Task: estimate the r²SCAN result for the scandium tin nitride Sc$_{10}$Sn$_{4}$N$_{3}$ (space group No. 139).
Answer: electrons per atom (filled shells, Sc 3d) 1.8, band centre from the Fermi level (filled shells, Sc 3d) -2.54 eV, electrons per atom (filled shells, Sn 5s) 1.4, band centre from the Fermi level (filled shells, Sn 5s) -8.22 eV, electrons per atom (filled shells, Sn 5p) 3.4 and band centre from the Fermi level (filled shells, Sn 5p) -2.76 eV

Q: What does r²SCAN shifted to the HSE06 gap give for La3Re2O9 (space group P-1)?
A: The refractive index at 589 nm (at 18° from a) is 2.32, the refractive index at 589 nm (at 53° from c) is 2.53 and the refractive index at 589 nm (at 41° from c) is 2.91.

Q: What does r²SCAN+rVV10 shifted to the HSE06 gap give for CdAl4Sb4S (space group R3m)?
A: The refractive index at long wavelengths is 2.98, the electronic permittivity is 8.91, the refractive index at 589 nm is 3.39, the birefringence at long wavelengths is 0.020, the birefringence at 589 nm is 0.055 and the onset of direct absorption at 1 per μm is 1.77 eV.

Task: estimate the r²SCAN+rVV10 result for C12H13N3O3 (space group P-1).
Answer: electrons per atom (filled shells, N 2p) 3.2 and band centre from the valence band top (filled shells, N 2p) -6.12 eV